formula & space group & system & theory & remark & highest optical phonon frequency at Γ [cm⁻¹] & measured \\
\hline
cubic perovskite SrHfO3 & - & - & DFT (r2SCAN) & without LO-TO splitting & 595 & - \\
HfGeSi2O8 & Cmm2, No. 35 & - & SevenNet-0+D3(BJ) (machine-learned potential) & without LO-TO splitting & 895 & - \\
gallium arsenide (Ga4As3) & R-3m, No. 166 & - & PET-OMat-S (machine-learned potential) & without LO-TO splitting & 145 & - \\
lithium calcium magnesium oxide (Li2Ca2Mg2O5) & P-3m1, No. 164 & - & MACE-MPA-0 (machine-learned potential) & without LO-TO splitting & 572 & - \\
MgCdPCl & Pmm2 & - & PET-OMat-S (machine-learned potential) & without LO-TO splitting & 385 & - \\
cobalt chloride (CoCl2) & - & two-dimensional (2D) nanosheet & DFT-PBE & without LO-TO splitting & 243 & - \\
perovskite BaSnO3 & - & +1% uniaxial strain along [111] & vdW-DF2 & without LO-TO splitting & 522 & BaSnO3 (cubic perovskite, Pm-3m): highest zone-centre phonon = 723 cm⁻¹ (single crystal, LO3 mode, flux-grown, far-IR spectroscopy) \\
CoNi4Pd5 & P-6m2 & - & EAM (force field) & without LO-TO splitting & 252 & - \\
ScBN2 & P-3m1, No. 164 & - & rev-vdW-DF2 & without LO-TO splitting & 907 & - \\
calcium manganese sulfide (CaMnS2) & R3m, No. 160 & - & SevenNet-0 (machine-learned potential) & not the ground state; without LO-TO splitting & 279 & - \\
lutetium thallium telluride (LuTlTe2) & I4/mcm, No. 140 & - & PET-MAD-S 1.6 (machine-learned potential) & without LO-TO splitting & 161 & - \\
cadmium zinc telluride (CdZn2Te3) & I-4m2, No. 119 & +1.5% shear strain between [001] and [110] & PET-MAD-S 1.6 (machine-learned potential) & without LO-TO splitting & 184 & - \\